Q: What does DFT-PBEsol give for SnSi2Ge3 in No. 44?
A: The atomic volume is 23.4 Å³ per atom.

Task: estimate the DFT-r2SCAN result for Ag5ScSr in No. 119.
Answer: atomic volume 21.2 Å³ per atom

Q: What does DFT-PBEsol give for AgRuO4 in No. 82 (remark: doubtful)?
A: The atomic volume is 16.9 Å³ per atom.

Task: estimate the DFT-PBEsol result for Zr2CN4 in No. 164.
Answer: atomic volume 12.4 Å³ per atom